Relaxed structures from a DFT study of Pd at the coincidence interface of Ru(0001) with Al-terminated α-Al2O3(0001)

They can include metastable forms and reference structures, such as a clean host or a free molecule. Learned potentials proposed many of the starting structures, and made any amorphous part.

A periodic cell (Al32O48PdRu83), relaxed in r2SCAN with the first 28 atoms held:
164
Lattice="8.113 4.684 0 -8.113 4.684 0 0 0 24.559" pbc="T T T"
O 1.325 0.843 20.121
O 0.068 3.117 20.121
O 2.665 3.068 20.121
O -2.732 3.185 20.121
O 5.381 3.185 20.121
O -1.391 5.41 20.121
O 6.722 5.41 20.121
O -3.988 5.459 20.121
O 1.325 5.527 20.121
O 4.125 5.459 20.121
O 0.068 7.801 20.121
O 2.665 7.752 20.121
Al -1.352 2.343 20.735
Al -5.408 4.685 20.735
Al 2.705 4.685 20.735
Al -1.352 7.027 20.735
Ru 0.008 1.559 23.191
Ru 2.704 1.57 23.191
Ru -4.048 3.901 23.191
Ru -1.353 3.912 23.191
Ru 1.346 3.899 23.191
Ru 4.064 3.901 23.191
Ru 6.76 3.912 23.191
Ru -2.71 6.241 23.191
Ru 0.008 6.243 23.191
Ru 5.403 6.241 23.191
Ru 2.704 6.254 23.191
Ru 1.346 8.583 23.191
Ru 0.001 0 0.691
Ru -4.055 2.344 0.691
Ru -1.352 2.343 0.664
Ru 1.353 2.345 0.693
Ru 4.057 2.344 0.693
Ru -5.408 4.684 0.662
Ru -2.705 4.686 0.697
Ru 0.001 4.685 0.688
Ru 2.703 4.684 0.659
Ru 5.41 4.685 0.697
Ru -1.352 7.027 0.662
Ru 1.353 7.027 0.7
Ru -2.706 1.562 2.815
Ru 0 1.562 2.811
Ru 2.702 1.564 2.811
Ru -4.058 3.902 2.815
Ru -1.352 3.904 2.811
Ru 1.348 3.902 2.827
Ru 4.054 3.902 2.811
Ru 6.759 3.904 2.815
Ru -2.709 6.246 2.816
Ru 0 6.243 2.811
Ru 2.702 6.245 2.812
Ru 1.349 8.586 2.815
Ru -4.057 2.343 4.949
Ru 8.111 4.683 4.949
Ru -1.353 2.344 4.961
Ru 1.351 2.341 4.959
Ru 4.055 2.343 4.961
Ru -5.41 4.684 4.951
Ru -2.706 4.685 4.957
Ru -0.003 4.686 4.952
Ru 2.704 4.685 4.953
Ru 5.409 4.685 4.956
Ru -1.354 7.027 4.952
Ru 1.351 7.026 4.967
Ru -2.708 1.564 7.098
Ru -0.005 1.554 7.081
Ru -4.058 3.901 7.095
Ru -1.357 3.904 7.084
Ru 1.349 3.904 7.092
Ru 4.059 3.901 7.083
Ru 6.761 3.904 7.095
Ru -5.406 6.242 7.082
Ru -2.711 6.247 7.099
Ru -0.005 6.246 7.083
Ru 2.707 6.25 7.081
Ru 1.347 8.588 7.098
Ru -4.056 2.349 9.236
Ru -1.343 2.35 9.228
Ru 1.354 2.339 9.187
Ru 4.044 2.348 9.246
Ru -5.409 4.68 9.22
Ru -2.711 4.685 9.222
Ru -0.002 4.685 9.205
Ru 2.707 4.684 9.188
Ru 5.412 4.687 9.219
Ru -1.355 7.032 9.223
Ru 1.35 7.016 9.226
Ru -0.005 9.363 9.236
Ru -2.645 1.53 11.28
Ru 0.002 1.614 11.271
Ru -1.435 3.872 11.281
Pd 1.386 3.881 11.348
Ru 6.691 3.877 11.272
Ru -4.062 3.976 11.272
Ru 4.077 3.975 11.278
Ru -5.467 6.198 11.278
Ru -2.652 6.21 11.276
Ru 2.655 6.222 11.27
Ru -0.007 6.328 11.279
Ru 1.406 8.543 11.28
Al 4.05 2.344 13.275
Al 0.011 4.675 13.264
Al 8.109 4.686 13.276
Al 4.05 7.026 13.277
O 2.571 1.53 13.584
O 0.031 1.688 13.587
O -1.478 3.87 13.582
O 6.63 3.866 13.579
O -4.029 4.032 13.579
O 4.08 4.032 13.588
O -2.614 6.155 13.579
O 2.575 6.204 13.59
O 5.5 6.155 13.576
O 0.031 6.367 13.582
O 1.443 8.495 13.581
O 1.414 3.814 13.718
Al -1.354 2.342 14.572
Al -5.412 4.688 14.57
Al 2.703 4.686 14.598
Al -1.352 7.023 14.568
Al -2.705 4.684 14.832
Al 5.407 4.682 14.834
Al 1.352 7.023 14.84
Al 1.348 2.351 14.864
O -1.343 0.871 15.736
O -2.633 3.065 15.734
O -5.397 3.222 15.74
O -6.683 5.406 15.747
O -4.145 5.429 15.738
O 3.975 5.43 15.744
O -1.339 5.56 15.74
O -2.626 7.747 15.74
O -0.09 7.77 15.738
O -0.106 3.071 15.773
O 2.725 3.219 15.773
O 1.44 5.424 15.777
Al -4.055 2.344 16.697
Al 0 4.687 16.701
Al 8.11 4.683 16.697
Al -4.052 7.025 16.702
Al -1.346 2.347 17.188
Al -5.409 4.684 17.188
Al 2.704 4.683 17.2
Al -1.351 7.026 17.186
O -4.034 3.795 17.948
O 6.846 3.977 17.948
O -2.809 6.282 17.949
O 5.307 6.285 17.948
O 1.246 8.622 17.948
O 0.022 1.448 17.953
O 2.791 1.633 17.954
O 4.082 3.795 17.957
O 1.244 3.94 17.958
O -1.27 3.981 17.954
O 0.019 6.137 17.953
O 2.794 6.321 17.955
Al 1.353 2.342 19.023
Al -2.704 4.685 19.021
Al 5.41 4.685 19.021
Al 1.353 7.027 19.021
Al 0.001 0.001 19.276
Al -4.056 2.343 19.276
Al 4.057 2.343 19.278
Al 0 4.685 19.278

A periodic cell (Al32O48PdRu83), relaxed in r2SCAN with the first 28 atoms held:
164
Lattice="8.113 4.684 0 -8.113 4.684 0 0 0 24.559" pbc="T T T"
O 1.325 0.843 20.121
O 0.068 3.117 20.121
O 2.665 3.068 20.121
O -2.732 3.185 20.121
O 5.381 3.185 20.121
O -1.391 5.41 20.121
O 6.722 5.41 20.121
O -3.988 5.459 20.121
O 1.325 5.527 20.121
O 4.125 5.459 20.121
O 0.068 7.801 20.121
O 2.665 7.752 20.121
Al -1.352 2.343 20.735
Al -5.408 4.685 20.735
Al 2.705 4.685 20.735
Al -1.352 7.027 20.735
Ru 0.008 1.559 23.191
Ru 2.704 1.57 23.191
Ru -4.048 3.901 23.191
Ru -1.353 3.912 23.191
Ru 1.346 3.899 23.191
Ru 4.064 3.901 23.191
Ru 6.76 3.912 23.191
Ru -2.71 6.241 23.191
Ru 0.008 6.243 23.191
Ru 5.403 6.241 23.191
Ru 2.704 6.254 23.191
Ru 1.346 8.583 23.191
Ru 0.001 0.001 0.69
Ru -4.055 2.343 0.694
Ru -1.351 2.342 0.661
Ru 1.353 2.343 0.696
Ru 4.057 2.342 0.694
Ru -5.408 4.685 0.661
Ru -2.703 4.685 0.701
Ru 0.001 4.686 0.694
Ru 2.705 4.685 0.664
Ru 5.41 4.685 0.697
Ru -1.351 7.027 0.661
Ru 1.353 7.027 0.696
Ru 0.001 1.56 2.817
Ru 2.703 1.562 2.82
Ru -4.057 3.901 2.817
Ru -1.352 3.904 2.818
Ru 1.349 3.902 2.817
Ru 4.057 3.902 2.817
Ru 6.76 3.905 2.817
Ru -2.706 6.245 2.818
Ru 0.001 6.245 2.82
Ru 2.704 6.247 2.818
Ru 5.408 6.244 2.82
Ru 1.351 8.586 2.817
Ru 0 0 4.956
Ru -4.055 2.341 4.955
Ru -1.351 2.346 4.959
Ru 1.353 2.347 4.965
Ru 4.055 2.341 4.955
Ru -5.405 4.682 4.959
Ru -2.704 4.684 4.96
Ru 0 4.686 4.955
Ru 2.705 4.684 4.955
Ru 5.405 4.682 4.964
Ru -1.355 7.024 4.958
Ru 1.357 7.024 4.965
Ru -2.707 1.562 7.099
Ru 0 1.565 7.057
Ru 2.705 1.561 7.099
Ru -4.053 3.898 7.096
Ru -1.352 3.908 7.096
Ru 1.35 3.91 7.096
Ru 4.052 3.898 7.096
Ru 6.755 3.9 7.057
Ru -2.711 6.244 7.096
Ru -0.001 6.242 7.099
Ru 2.709 6.243 7.096
Ru 1.355 8.585 7.057
Pd 0 0 9.241
Ru -4.057 2.342 9.247
Ru 4.058 2.343 9.248
Ru -1.354 2.355 9.235
Ru 1.357 2.356 9.234
Ru -5.394 4.681 9.235
Ru -2.703 4.685 9.234
Ru 0 4.683 9.247
Ru 2.706 4.684 9.235
Ru 5.397 4.681 9.233
Ru -1.361 7.017 9.235
Ru 1.363 7.018 9.234
Ru 2.642 1.53 11.281
Ru 0.004 1.675 11.311
Ru -1.411 3.873 11.29
Ru 1.408 3.867 11.289
Ru 6.661 3.85 11.312
Ru -4.052 3.97 11.289
Ru 4.061 3.97 11.29
Ru -2.648 6.209 11.289
Ru 2.645 6.216 11.29
Ru 5.467 6.207 11.281
Ru 0.004 6.315 11.281
Ru 1.449 8.527 11.311
Al 0.001 0 13.236
Al -4.054 2.342 13.279
Al 4.055 2.341 13.279
Al 0.001 4.687 13.279
O 2.576 1.525 13.588
O 0.034 1.685 13.596
O 1.446 3.812 13.59
O -1.478 3.869 13.59
O 6.638 3.871 13.596
O -4.023 4.031 13.59
O 4.09 4.03 13.59
O -2.61 6.154 13.59
O 2.579 6.211 13.59
O 5.505 6.153 13.588
O 0.033 6.375 13.588
O 1.443 8.497 13.596
Al -1.351 2.341 14.577
Al -5.41 4.684 14.577
Al 2.705 4.684 14.577
Al -1.351 7.028 14.577
Al 1.352 2.34 14.841
Al -2.704 4.685 14.841
Al 5.412 4.685 14.841
Al 1.351 7.029 14.841
O -2.627 3.065 15.744
O -0.088 3.086 15.745
O -5.396 3.219 15.745
O 2.716 3.219 15.744
O -4.145 5.428 15.744
O 1.43 5.407 15.744
O 3.969 5.427 15.744
O -1.34 5.561 15.744
O -2.627 7.749 15.745
O -1.342 0.88 15.75
O -6.68 5.408 15.75
O -0.089 7.766 15.75
Al 0.001 0.001 16.698
Al -4.056 2.343 16.699
Al 4.058 2.342 16.699
Al 0 4.684 16.699
Al -1.352 2.341 17.191
Al -5.409 4.685 17.191
Al 2.705 4.685 17.191
Al -1.35 7.027 17.191
O 0.023 1.452 17.951
O 2.79 1.636 17.951
O -4.035 3.794 17.95
O 4.079 3.794 17.95
O 1.247 3.94 17.95
O -1.267 3.977 17.95
O 6.846 3.978 17.951
O 0.022 6.135 17.951
O -2.809 6.282 17.95
O 2.789 6.32 17.95
O 5.302 6.283 17.951
O 1.246 8.624 17.951
Al 1.353 2.343 19.023
Al -2.704 4.685 19.022
Al 5.409 4.685 19.023
Al 1.353 7.027 19.023
Al 0.001 0.001 19.278
Al -4.056 2.343 19.278
Al 4.057 2.343 19.278
Al 0.001 4.685 19.278

A periodic cell (Al32O48PdRu83), relaxed in r2SCAN with the first 28 atoms held:
164
Lattice="8.113 4.684 0 -8.113 4.684 0 0 0 24.559" pbc="T T T"
O 1.325 0.843 20.121
O 0.068 3.117 20.121
O 2.665 3.068 20.121
O -2.732 3.185 20.121
O 5.381 3.185 20.121
O -1.391 5.41 20.121
O 6.722 5.41 20.121
O -3.988 5.459 20.121
O 1.325 5.527 20.121
O 4.125 5.459 20.121
O 0.068 7.801 20.121
O 2.665 7.752 20.121
Al -1.352 2.343 20.735
Al -5.408 4.685 20.735
Al 2.705 4.685 20.735
Al -1.352 7.027 20.735
Ru 0.008 1.559 23.191
Ru 2.704 1.57 23.191
Ru -4.048 3.901 23.191
Ru -1.353 3.912 23.191
Ru 1.346 3.899 23.191
Ru 4.064 3.901 23.191
Ru 6.76 3.912 23.191
Ru -2.71 6.241 23.191
Ru 0.008 6.243 23.191
Ru 5.403 6.241 23.191
Ru 2.704 6.254 23.191
Ru 1.346 8.583 23.191
Ru 0.001 0.001 0.69
Ru -4.055 2.343 0.69
Ru -1.351 2.343 0.66
Ru 1.353 2.343 0.696
Ru 4.058 2.343 0.695
Ru -5.407 4.685 0.663
Ru -2.703 4.685 0.696
Ru 0.001 4.685 0.69
Ru 2.705 4.685 0.663
Ru 5.41 4.685 0.696
Ru -1.351 7.028 0.663
Ru 1.353 7.027 0.701
Ru 0.001 1.56 2.816
Ru 2.703 1.562 2.816
Ru -6.763 3.904 2.816
Ru -4.055 3.902 2.818
Ru -1.352 3.906 2.816
Ru 1.349 3.902 2.818
Ru 4.057 3.903 2.816
Ru 6.761 3.906 2.818
Ru -2.705 6.244 2.816
Ru -0.001 6.243 2.816
Ru 2.705 6.247 2.816
Ru 5.406 6.245 2.816
Ru -1.352 2.343 4.958
Ru 1.358 2.342 4.964
Ru 4.057 2.343 4.952
Ru -8.109 4.681 4.956
Ru -5.407 4.684 4.957
Ru -2.705 4.689 4.964
Ru 0.002 4.689 4.956
Ru 2.704 4.684 4.956
Ru 5.406 4.681 4.963
Ru -1.351 7.028 4.957
Ru 1.353 7.027 4.96
Ru 4.052 7.025 4.956
Ru 0.007 1.554 7.052
Ru -4.056 3.901 7.1
Ru -1.351 3.913 7.052
Ru 1.35 3.904 7.1
Ru 4.053 3.897 7.096
Ru 6.761 3.904 7.1
Ru -5.403 6.246 7.096
Ru 0.001 6.247 7.094
Ru 2.701 6.245 7.094
Ru 5.398 6.242 7.053
Ru -2.709 6.25 7.096
Ru 1.352 8.585 7.094
Pd -1.351 2.343 9.209
Ru 1.364 2.342 9.233
Ru 4.056 2.342 9.249
Ru -5.412 4.687 9.233
Ru -2.708 4.695 9.233
Ru 0.006 4.696 9.245
Ru 2.709 4.688 9.234
Ru 5.403 4.676 9.233
Ru -1.351 7.022 9.233
Ru 1.353 7.027 9.236
Ru 4.044 7.026 9.245
Ru 0.006 9.358 9.245
Ru 2.642 1.534 11.289
Ru 0.006 1.63 11.31
Ru -1.415 3.874 11.311
Ru 1.412 3.87 11.281
Ru 6.702 3.869 11.282
Ru -4.057 3.972 11.281
Ru 4.064 3.972 11.288
Ru -2.649 6.205 11.288
Ru 2.644 6.217 11.288
Ru 5.467 6.207 11.31
Ru 0.005 6.312 11.287
Ru 1.406 8.551 11.287
Al 0 0.002 13.274
Al -4.054 2.342 13.274
Al 4.057 2.342 13.278
Al -0.001 4.684 13.274
O 2.578 1.526 13.59
O 0.035 1.689 13.601
O 1.446 3.812 13.588
O -1.479 3.87 13.6
O 6.635 3.869 13.588
O -4.023 4.03 13.588
O 4.089 4.031 13.589
O -2.61 6.154 13.59
O 2.579 6.211 13.589
O 5.502 6.152 13.601
O 0.033 6.372 13.589
O 1.446 8.496 13.589
Al -1.352 2.343 14.583
Al -5.408 4.684 14.575
Al 2.704 4.685 14.575
Al -1.351 7.027 14.575
Al 1.353 2.342 14.843
Al -2.704 4.685 14.843
Al 5.409 4.685 14.843
Al 1.353 7.027 14.839
O -1.341 0.877 15.749
O -2.627 3.066 15.749
O -0.088 3.085 15.749
O -5.396 3.219 15.744
O 2.717 3.219 15.744
O -6.681 5.407 15.747
O -4.145 5.428 15.744
O 1.429 5.407 15.744
O 3.967 5.426 15.747
O -1.341 5.563 15.747
O -2.627 7.749 15.744
O -0.088 7.77 15.744
Al 0.001 0 16.7
Al -4.057 2.343 16.7
Al 4.057 2.343 16.699
Al 0.001 4.685 16.7
Al -1.352 2.343 17.195
Al -5.409 4.685 17.191
Al 2.706 4.685 17.191
Al -1.352 7.026 17.191
O 0.023 1.451 17.952
O 2.79 1.636 17.95
O -4.035 3.794 17.951
O 4.079 3.794 17.95
O 1.247 3.941 17.951
O -1.267 3.978 17.952
O 6.846 3.977 17.951
O 0.023 6.136 17.951
O -2.81 6.282 17.95
O 2.789 6.32 17.951
O 5.302 6.282 17.952
O 1.247 8.624 17.951
Al 1.353 2.343 19.023
Al -2.704 4.685 19.023
Al 5.409 4.684 19.023
Al 1.353 7.027 19.023
Al 0.001 0.001 19.279
Al -4.056 2.343 19.279
Al 4.057 2.343 19.278
Al 0.001 4.685 19.279

A periodic cell (Al32O48PdRu83), relaxed in r2SCAN with the first 28 atoms held:
164
Lattice="8.113 4.684 0 -8.113 4.684 0 0 0 24.559" pbc="T T T"
O 1.325 0.843 20.121
O 0.068 3.117 20.121
O 2.665 3.068 20.121
O -2.732 3.185 20.121
O 5.381 3.185 20.121
O -1.391 5.41 20.121
O 6.722 5.41 20.121
O -3.988 5.459 20.121
O 1.325 5.527 20.121
O 4.125 5.459 20.121
O 0.068 7.801 20.121
O 2.665 7.752 20.121
Al -1.352 2.343 20.735
Al -5.408 4.685 20.735
Al 2.705 4.685 20.735
Al -1.352 7.027 20.735
Ru 0.008 1.559 23.191
Ru 2.704 1.57 23.191
Ru -4.048 3.901 23.191
Ru -1.353 3.912 23.191
Ru 1.346 3.899 23.191
Ru 4.064 3.901 23.191
Ru 6.76 3.912 23.191
Ru -2.71 6.241 23.191
Ru 0.008 6.243 23.191
Ru 5.403 6.241 23.191
Ru 2.704 6.254 23.191
Ru 1.346 8.583 23.191
Ru 0.001 0.001 0.69
Ru -4.055 2.343 0.695
Ru -1.351 2.343 0.661
Ru 1.353 2.343 0.696
Ru 4.057 2.343 0.689
Ru -5.409 4.685 0.66
Ru -2.703 4.684 0.699
Ru 0.001 4.685 0.689
Ru 2.705 4.684 0.66
Ru 5.409 4.685 0.699
Ru -1.351 7.027 0.665
Ru 1.354 7.028 0.699
Ru -0.001 1.559 2.816
Ru 2.705 1.562 2.816
Ru -6.763 3.904 2.818
Ru -4.056 3.903 2.816
Ru -1.351 3.904 2.818
Ru 1.35 3.904 2.816
Ru 4.055 3.901 2.818
Ru 6.76 3.905 2.816
Ru -2.708 6.244 2.816
Ru 0.001 6.243 2.816
Ru 2.703 6.246 2.816
Ru 5.407 6.244 2.816
Ru -4.056 2.342 4.952
Ru -1.357 2.342 4.958
Ru 1.352 2.342 4.963
Ru -5.406 4.681 4.958
Ru -2.703 4.684 4.963
Ru -0.001 4.689 4.956
Ru 2.706 4.689 4.959
Ru 5.408 4.684 4.962
Ru -4.051 7.025 4.956
Ru -1.352 7.027 4.954
Ru 1.353 7.028 4.963
Ru -0.003 9.364 4.956
Ru -0.009 1.554 7.052
Ru -6.763 3.904 7.101
Ru -4.055 3.896 7.096
Ru -1.352 3.903 7.101
Ru 1.349 3.913 7.051
Ru 4.055 3.901 7.101
Ru -5.4 6.242 7.051
Ru -2.702 6.245 7.095
Ru -0.003 6.247 7.094
Ru 5.401 6.246 7.096
Ru 2.707 6.25 7.096
Ru -1.355 8.584 7.094
Ru -4.057 2.342 9.249
Ru -1.362 2.341 9.235
Pd 1.353 2.343 9.206
Ru -5.402 4.676 9.235
Ru -2.708 4.687 9.232
Ru -0.006 4.695 9.245
Ru 2.709 4.695 9.235
Ru 5.413 4.686 9.232
Ru -4.044 7.025 9.245
Ru -1.352 7.027 9.236
Ru 1.352 7.022 9.232
Ru -0.007 9.357 9.245
Ru -2.646 1.527 11.288
Ru 2.642 1.53 11.311
Ru 0.005 1.631 11.31
Ru -1.416 3.877 11.283
Ru 1.409 3.865 11.31
Ru 6.702 3.872 11.288
Ru -4.056 3.972 11.288
Ru 4.065 3.972 11.282
Ru -2.648 6.21 11.287
Ru 2.645 6.212 11.289
Ru 0.003 6.31 11.287
Ru 1.407 8.545 11.282
Al 0 0.002 13.273
Al -4.056 2.342 13.278
Al 4.055 2.341 13.273
Al 0.002 4.683 13.274
O 2.578 1.526 13.599
O 0.033 1.689 13.599
O 1.447 3.812 13.599
O -1.477 3.869 13.589
O 6.635 3.869 13.59
O -4.023 4.031 13.59
O 4.089 4.03 13.589
O -2.611 6.154 13.59
O 2.578 6.211 13.59
O 5.503 6.154 13.59
O 0.033 6.372 13.59
O 1.445 8.496 13.589
Al -1.353 2.344 14.578
Al -5.409 4.683 14.578
Al 2.706 4.685 14.578
Al -1.352 7.026 14.576
Al 1.353 2.342 14.847
Al -2.704 4.686 14.84
Al 5.41 4.684 14.84
Al 1.352 7.026 14.84
O -1.341 0.877 15.747
O -2.627 3.066 15.744
O -0.09 3.085 15.749
O -5.397 3.218 15.745
O 2.717 3.22 15.749
O -6.683 5.406 15.749
O -4.145 5.426 15.747
O 1.431 5.408 15.747
O 3.969 5.427 15.745
O -1.34 5.561 15.745
O -2.626 7.749 15.745
O -0.089 7.769 15.745
Al 0 0 16.7
Al -4.056 2.342 16.7
Al 4.058 2.342 16.7
Al 0 4.685 16.7
Al -1.351 2.343 17.192
Al -5.409 4.685 17.192
Al 2.705 4.684 17.192
Al -1.352 7.027 17.191
O 0.022 1.452 17.951
O 2.79 1.636 17.951
O -4.035 3.794 17.951
O 4.079 3.794 17.951
O 1.246 3.94 17.951
O -1.268 3.978 17.951
O 6.846 3.978 17.951
O 0.022 6.136 17.951
O -2.81 6.282 17.951
O 2.79 6.32 17.951
O 5.303 6.283 17.951
O 1.246 8.624 17.951
Al 1.353 2.343 19.023
Al -2.704 4.685 19.023
Al 5.41 4.685 19.023
Al 1.352 7.026 19.023
Al 0.001 0.001 19.279
Al -4.056 2.343 19.279
Al 4.057 2.343 19.279
Al 0.001 4.685 19.279

A slab (Al32O48PdRu83), relaxed in r2SCAN with the first 28 atoms held:
164
Lattice="8.113 4.684 0 -8.113 4.684 0 0 0 35.43" pbc="T T F"
O 1.324 0.843 13.208
O 0.068 3.117 13.208
O 2.665 3.068 13.208
O -2.732 3.185 13.208
O 5.381 3.185 13.208
O -1.392 5.41 13.208
O 6.721 5.41 13.208
O -3.989 5.459 13.208
O 1.324 5.527 13.208
O 4.124 5.459 13.208
O 0.068 7.801 13.208
O 2.665 7.752 13.208
Al -1.352 2.343 13.822
Al -5.409 4.685 13.822
Al 2.704 4.685 13.822
Al -1.352 7.027 13.822
Ru 0.008 1.559 16.278
Ru 2.703 1.57 16.278
Ru -4.049 3.901 16.278
Ru -1.353 3.912 16.278
Ru 1.346 3.899 16.278
Ru 4.064 3.901 16.278
Ru 6.76 3.912 16.278
Ru -2.711 6.241 16.278
Ru 0.008 6.243 16.278
Ru 5.402 6.241 16.278
Ru 2.703 6.254 16.278
Ru 1.346 8.583 16.278
Al 0 0.001 6.501
Al -4.056 2.343 6.501
Al 4.057 2.343 6.501
Al 0 4.685 6.501
O 2.595 1.543 6.691
O 0.039 1.667 6.692
O 1.423 3.818 6.692
O -1.462 3.885 6.691
O 6.651 3.885 6.692
O -4.018 4.008 6.691
O 4.096 4.008 6.691
O -2.633 6.16 6.691
O 2.595 6.228 6.692
O 5.48 6.16 6.691
O 0.039 6.351 6.691
O 1.423 8.502 6.692
Al -1.352 2.343 7.595
Al -5.408 4.685 7.595
Al 2.705 4.685 7.595
Al -1.352 7.027 7.595
Al 1.352 2.343 7.853
Al -2.704 4.685 7.853
Al 5.409 4.685 7.853
Al 1.352 7.027 7.853
O -1.35 0.883 8.86
O -2.617 3.071 8.86
O -0.089 3.074 8.86
O -5.407 3.225 8.86
O 2.707 3.225 8.86
O -6.673 5.413 8.86
O -4.145 5.416 8.86
O 1.44 5.413 8.86
O 3.968 5.416 8.86
O -1.35 5.567 8.86
O -2.617 7.755 8.86
O -0.089 7.758 8.86
Al 0 0.001 9.742
Al -4.056 2.343 9.742
Al 4.057 2.343 9.742
Al 0 4.685 9.742
Al -1.352 2.343 10.195
Al -5.409 4.685 10.195
Al 2.704 4.685 10.195
Al -1.352 7.027 10.195
O 0.01 1.455 11.059
O 2.792 1.625 11.059
O -4.046 3.797 11.059
O 4.067 3.797 11.059
O 1.254 3.949 11.059
O -1.264 3.967 11.059
O 6.849 3.967 11.059
O 0.01 6.139 11.059
O -2.802 6.291 11.059
O 2.792 6.309 11.059
O 5.311 6.291 11.059
O 1.254 8.633 11.059
Al 1.352 2.343 12.045
Al -2.704 4.685 12.045
Al 5.409 4.685 12.045
Al 1.352 7.027 12.045
Al 0 0.001 12.316
Al -4.056 2.343 12.316
Al 4.057 2.343 12.316
Al 0 4.685 12.316
Ru 0.001 0 18.331
Ru -4.055 2.343 18.331
Ru -1.351 2.343 18.307
Ru 1.353 2.344 18.33
Ru 4.057 2.344 18.331
Ru -5.408 4.684 18.306
Ru -2.704 4.685 18.334
Ru 0.001 4.685 18.326
Ru 2.703 4.684 18.302
Ru 5.41 4.685 18.334
Ru -1.352 7.027 18.306
Ru 1.353 7.026 18.335
Ru -2.704 1.562 20.462
Ru 0 1.563 20.457
Ru 2.703 1.563 20.457
Ru -4.057 3.903 20.46
Ru -1.351 3.904 20.457
Ru 1.35 3.903 20.468
Ru 4.055 3.904 20.458
Ru 6.76 3.904 20.46
Ru -2.707 6.246 20.461
Ru 0 6.244 20.457
Ru 2.703 6.245 20.458
Ru 1.351 8.586 20.462
Ru 0 0 22.599
Ru -4.056 2.342 22.599
Ru -1.352 2.343 22.607
Ru 1.352 2.343 22.602
Ru 4.055 2.343 22.61
Ru -5.409 4.684 22.596
Ru -2.705 4.684 22.599
Ru 0 4.684 22.601
Ru 2.703 4.684 22.597
Ru 5.409 4.685 22.6
Ru -1.352 7.026 22.596
Ru 1.352 7.026 22.611
Ru -2.703 1.563 24.743
Ru 0.003 1.561 24.738
Ru 2.699 1.56 24.738
Ru -4.057 3.904 24.735
Ru -1.351 3.907 24.738
Ru 1.352 3.904 24.743
Ru 4.054 3.908 24.738
Ru 6.76 3.904 24.735
Ru -2.707 6.247 24.743
Ru -0.004 6.242 24.738
Ru 2.707 6.242 24.738
Ru 1.352 8.585 24.743
Ru -4.053 2.349 26.872
Ru -1.341 2.349 26.874
Ru 4.049 2.348 26.875
Ru 1.353 2.354 26.857
Ru -5.403 4.681 26.87
Ru -2.709 4.684 26.872
Ru 0.011 4.68 26.857
Ru 2.696 4.68 26.855
Ru 5.416 4.684 26.872
Ru -1.353 7.033 26.87
Ru 1.354 7.017 26.876
Ru -0.003 9.365 26.872
Ru -0.014 1.526 28.919
Ru -2.698 1.565 28.915
Ru -4.055 3.904 28.913
Ru -1.39 3.91 28.919
Ru 4.096 3.908 28.919
Ru 6.762 3.905 28.914
Ru -5.394 6.213 28.919
Ru -2.708 6.25 28.915
Ru -0.021 6.275 28.919
Ru 2.728 6.278 28.919
Ru 1.354 8.583 28.915
Pd 1.354 3.905 29.102
